Computed values

r2SCAN+U+rVV10 gives RbTl2MoBr8 (P2/m) a field gradient Vzz (Rb) of 2.53 ×10²¹ V/m², a field gradient's asymmetry (Rb) of 0.87, a quadrupole coupling size (Rb) of 8.17 MHz, a highest NQR line (Rb) of 4.57 MHz, a field gradient Vzz (Tl) of 7.68 ×10²¹ V/m² and a field gradient's asymmetry (Tl) of 0.45.